When a (110)-oriented Al₂AsP surface [I4̄2d, no. 122] (film 9.8 angstroms in thickness) is calculated with HISS, the calculated E_g is 1.86 eV.
We ran DFT-r2SCAN on CuIn₄Pd₂ [R3̄m, no. 166] and found that its calculated E_g is 0.00 eV.